| formula | space group | case | theory | local magnetic moment on W [μ_B] |
|---|---|---|---|---|
| cubic Ir | Fm-3m | tungsten impurity atom on the (111) facet, W adatom attached to the close-packed B-type step (triangular microfacet) of unreconstructed vicinal (332), terrace width 12.5 Å, one W per 8.1 Å of step | DFT-PBEsol | 0.0 |